First-principles data

ordered VSe0.5Te1.5 in P3m1, neutral Te-site vacancy (site 3 of 3), vs. pure elements, 24 atoms/cell
functional: SevenNet-l3i5 (machine-learned potential)
remark: doubtful: it includes the strain energy of another functional's geometry
ΔEf: 1.5 eV